Calculated properties

crystal	symmetry	case	theory	remark	IP [eV]	lab value
AlBN2 (11-20) surface	P3m1, No. 156	thickness t = 7.1 Å	PBEsol+D3(BJ)	-	5.01	-
zinc-blende SiGe	F-43m	(110) surface, 7.9 Å film, hydrogen-capped	PBEsol	-	4.54	-
tetragonal hafnium oxide (100) surface	-	thickness t = 3.6 Å	PBE	-	6.03	-
Ba3P4 (010) surface	Fdd2, No. 43	thickness t = 9.2 Å	r²SCAN	-	2.78	-
Al2ZnP2I2	Fmm2, No. 42	two-dimensional structure, 2-layer-thick film	LDA	doubtful	5.09	-
B1 lead sulfide (001) surface	-	thickness t = 5.9 Å	PBE	-	4.36	PbS (Fm-3m): ionisation energy = 5 eV (photoemission threshold)
HfSSe	-	neutral missing Hf atom in a sheet, supercell size: 36 atoms	PBE	doubtful	6.11	-
zinc-blende gallium arsenide (110) surface	-	thickness t = 12.2 Å	PBE	-	4.92	ionisation energy = 5.56 eV (single crystal, (110) face, cleaved surface, photoelectric yield)
HgCdSeTe (11-20) surface	P3m1, No. 156	thickness t = 8.8 Å	r²SCAN	-	5.63	-
zinc-blende CdSe	F-43m	(110) surface, 4.4 Å film	HSE06@PBE	-	6.34	CdSe (wurtzite, P63mc): ionisation energy = 6.62 eV ((110) face, photothreshold)
Ge3Si (11-20) surface	R3m, No. 160	film thickness: 6.0 Å, termination: H	HSE06@PBE	-	4.97	-
wurtzite AlN	P63mc	(11-20) surface, 9.4 Å film	r2SCAN+D4	-	6.02	AlN (P63mc): ionisation energy = 9.5 eV (air-exposed epitaxial film, unchanged after sputter and anneal, synchrotron ARUPS)
GaInN2 (11-20) surface	R3m, No. 160	thickness t = 5.0 Å	PBEsol	-	5.18	-
SnSi3C4 (11-20) surface	P3m1, No. 156	thickness t = 8.0 Å	PBE	-	4.85	-
In2SeS	P6_3mc, No. 186	two-dimensional structure, 3-layer-thick film	optB88-vdW	doubtful	6.25	-
Sb2S3 (antimony trisulfide)	R-3m, No. 166	two-dimensional structure, 2-layer-thick film	PBE+D3	-	5.47	-
BN	P-6m2	sheet, 4 layers	SCAN	doubtful	6.11	-
SnSSe	P3m1, No. 156	two-dimensional structure, 3-layer-thick film	HSE06@PBE	doubtful	6.36	-
BaSbBr (010) surface	Fdd2, No. 43	thickness t = 12.8 Å	PW91	-	3.35	-
zinc-blende magnesium selenide (110) surface	F-43m, No. 216	thickness t = 6.3 Å	PBEsol	-	5.96	-
tetragonal platinum(II) sulfide (101) surface	-	thickness t = 9.0 Å	r²SCAN	-	5.62	-
InS (indium monosulfide)	C2/m, No. 12	two-dimensional structure, 3-layer-thick film	PBEsol+D3	-	5.73	-
InBTeF4 (110) surface	F-43m, No. 216	thickness t = 5.4 Å	PBE	doubtful: the cells may differ in a second way, such as a distortion that only some of them made, so their differences needn't come from the stated change	7.88	-
BiSb5Te9	Cm, No. 8	two-dimensional structure, 2-layer-thick film	r2SCAN+D3(BJ)	-	4.90	-
SnSe2 (tin diselenide)	-	neutral missing Sn atom in a sheet, +0.5% in-plane biaxial strain, 36-atom supercell	HSE06	-	6.27	-
WMoS2Te2	Cm	sheet, 3 layers	r2SCAN+D3(BJ)	-	5.07	-
SnNi2Sc2Te (11-20) surface	R3m, No. 160	thickness t = 8.6 Å	LDA	-	4.01	-
AlB3N4	-	two-dimensional structure	PBEsol	-	5.67	-
SnO2 (tin dioxide)	-	P incorporated on the O sublattice in a sheet, 4.17% P-doped	r²SCAN	doubtful	7.53	-
SnGeO4 (110) surface	I4_1md, No. 109	thickness t = 4.7 Å	PBE	-	8.18	-
AgLaO2 (11-20) surface	P6_3/mmc, No. 194	thickness t = 3.8 Å	PBE	-	4.72	-
GaInO3	-	(100)-oriented slab, thickness t ≈ 13 Å (ordered-cell indices), Gd substitution at the outermost In sites	PBEsol	-	5.89	-